Simulation summary

Au1 Pt3 in R-3m, neutral v_Au, Pt-rich limit, 36-atom supercell
functional: HSE
remark: doubtful: it includes the strain energy of another functional's geometry
formation energy: 0.73 eV

Al1 As1 In1 Sb1 in P3m1, neutral Al_Sb, 36-site supercell, all Δμ = 0 relative to the elemental phases
functional: DFT-LDA
remark: doubtful: it includes the strain energy of another functional's geometry
formation energy: 2.19 eV

Hg1 S1 Se2 Zn2 in I-4m2, neutral Se_S, 30-site supercell, all Δμ = 0 relative to the elemental phases
functional: HSE
remark: doubtful: it includes the strain energy of another functional's geometry
formation energy: 0.09 eV

Bi1 Hf2 Na1 O6 in C2/m, neutral Na_Hf, 30-site supercell, all Δμ = 0 relative to the elemental phases
functional: DFT-LDA
remark: doubtful: it includes the strain energy of another functional's geometry
formation energy: 8.04 eV

K4 Nb1 O12 Ta3 in Im-3m, neutral Nb_Ta, 40-site supercell, all Δμ = 0 relative to the elemental phases
functional: GGA-PBEsol
formation energy: 0.72 eV

Sc4AuSeS2 in P2/m, neutral Au vacancy, 32-atom cell, from the pure elements
functional: r²SCAN
formation energy: 1.65 eV

Mg1 Te3 Zn2 in I-4m2, neutral Mg_Zn, 30-site supercell, all Δμ = 0 relative to the elemental phases
functional: GGA-PBEsol
formation energy: -0.81 eV

Hg7 Se3 Te5 Zn1 in Cm, neutral v_Hg (site 2 of 7), 48-site supercell, all Δμ = 0 relative to the elemental phases
functional: r²SCAN
formation energy: 1.91 eV

CBiO3, neutral C vacancy in a sheet, 40-atom cell, from the pure elements
functional: PET-OMat-S (machine-learned potential)
formation energy: 7.22 eV

Mo2 Nb1 S8 V1 in Cm, neutral S_Mo (site 2 of 2), 24-site supercell, all Δμ = 0 relative to the elemental phases
functional: r2SCAN+D3(BJ)
formation energy: 4.96 eV

Co3 Ge2 Ru3 Si4 in Amm2, neutral v_Ru (next to 2 Co, 4 Ge, 4 Ru and 4 Si), 36-site supercell, all Δμ = 0 relative to the elemental phases
functional: HSE
remark: doubtful: it includes the strain energy of another functional's geometry
formation energy: 1.66 eV

C8 Si5 W3 in Cm, neutral v_W (site 3 of 3), 32-site supercell, all Δμ = 0 relative to the elemental phases
functional: r2SCAN+SOC
remark: doubtful: it includes the strain energy of another functional's geometry
formation energy: 1.04 eV

Al2 As3 Ga3 P2 in Cm, neutral v_As (next to 3 Al and 1 Ga), 30-site supercell, all Δμ = 0 relative to the elemental phases
functional: r2SCAN+D4
formation energy: 4.27 eV

Al4 Ga1 In2 P7 in Imm2, neutral Al_In, 28-site supercell, all Δμ = 0 relative to the elemental phases
functional: PET-OMat-S (machine-learned potential)
formation energy: -0.82 eV

In3GaAl2P6 in Pm, neutral Al-on-P antisite (site 3 of 6), 24-atom cell, from the pure elements
functional: HSE
remark: doubtful: it includes the strain energy of another functional's geometry
formation energy: 3.85 eV

Ag1 Mo7 in C2/m, neutral v_Mo (site 2 of 4), Ag-rich limit, 32-atom supercell
functional: r²SCAN
formation energy: 2.49 eV

Al3 Ga1 In4 N8 in Cm, neutral v_In (site 4 of 4), 32-site supercell, all Δμ = 0 relative to the elemental phases
functional: r²SCAN
formation energy: 5.76 eV

As4 Hf3 Sr1 in P6_3/mmc, neutral v_As (next to 3 Hf and 3 Sr), 48-site supercell, all Δμ = 0 relative to the elemental phases
functional: rev-vdW-DF2
remark: doubtful: it includes the strain energy of another functional's geometry
formation energy: 3.13 eV

Ag3As2O8 in P-1, neutral Ag vacancy (5-fold site), 26-atom cell, from the pure elements
functional: GGA-PBEsol
formation energy: 1.32 eV

Bi in P6_3/mmc, neutral Bi_i, 32-site supercell, all Δμ = 0 relative to the elemental phases
functional: HSE
remark: doubtful: it includes the strain energy of another functional's geometry
formation energy: 0.74 eV

Au1 Ni2 Sc1 in P4/mmm, neutral v_Au, 32-site supercell, all Δμ = 0 relative to the elemental phases
functional: r2SCAN+rVV10
remark: doubtful
formation energy: 2.24 eV

O5 Sb1 V1 in C2/c, neutral Va_V, 28-site supercell, all Δμ = 0 relative to the elemental phases
functional: GGA-PBEsol
formation energy: 13.22 eV

Ba3Pt4Zn7 in P-1, neutral Zn-on-Pt antisite (7-fold site), 28-atom cell, from the pure elements
functional: r2SCAN+D3(BJ)
formation energy: 1.66 eV

Cd4 S6 Se1 Zn3 in R3m, neutral v_Cd (site 1 of 4), 42-site supercell, all Δμ = 0 relative to the elemental phases
functional: GGA-PBEsol
formation energy: 3.70 eV